AM05 predicts that bcc strontium has a density of states within about 0.2 eV of the Fermi level of 1.158 states/eV per atom, a mean Fermi velocity of 2.858 10⁵ m/s, a Drude plasma energy (mean over directions) of 2.538 eV and a resistivity times mean free path, ρλ (mean over directions) of 31.07 10⁻¹⁶ Ω m².
DFT-PBEsol gives colquiriite-type LiCaCrF6 (applied [1-100]–[0001] shear of +2.25%) (remark: doubtful) an electron effective mass of 6.73 electron masses.
r2SCAN+D3(BJ) gives HfNbSe4 (P2/m) a shortest distance from Se to its first shell of neighbours of 2.610 Å and a longest distance from Se to its first shell of neighbours of 2.649 Å.
SevenNet-l3i5 (machine-learned potential) gives CoGa3 (P42/mnm) (-2% [100] uniaxial strain) an energy relative to the unstrained cell of 1.653 meV/atom and a uniaxial stress, positive in tension of -1.618 GPa.
DFT-PBEsol gives Li4CuF5 (I4/mmm) an elastic constant C33 of 59.68 GPa and an elastic constant C44 of 20.56 GPa.
DFT-r2SCAN gives NbO2 (I41/amd) (at 6 GPa) a density of 6.035 g/cm³, a mean distance to the nearest neighbour of 1.994 Å and a shortest distance from Nb to another atom of 1.994 Å. Experimentally, NbO2 (I41/a) at ambient pressure has a density of 5.9 g/cm³ (X-ray).
PET-MAD-S 1.6 (machine-learned potential) gives TaNbO5 (P2/m) (+1.2% (001) biaxial strain) a volume of 18.3 Å³ per atom.
DFT-PBE predicts that TaRuIrCo (Pmmm) has a density of states within about 0.2 eV of the Fermi level of 0.851 states/eV per atom and a mean Fermi velocity of 3.858 10⁵ m/s.
DFT-PBE predicts that titanium carbide (Fm-3m) (same cell size and shape as HfC) has an elastic constant C44 of 130.7 GPa, a Poisson's ratio (Hill average) of 0.130, a longitudinal speed of sound in a polycrystal of 7.254 km/s, a transverse speed of sound in a polycrystal of 4.729 km/s and an elastic Debye temperature of 663.4 K. Measurements on unstrained TiC (NaCl type, Fm-3m) find a Poisson's ratio of 0.191 (293 K).
DFT-PBEsol gives orthorhombic lanthanum scandate (+3% [001] uniaxial strain) a longest distance from La to its first shell of neighbours of 2.889 Å and a mean transverse strain of -0.945 %.
DFT-PBE predicts that Cd2Zn4S3Te3 (Cm) (+2% (001) biaxial strain) has an electron effective mass of 0.09 electron masses.
MACE-MPA-0 (machine-learned potential) gives PbAl2HfO6 (Imm2) a volume of 11.0 Å³ per atom.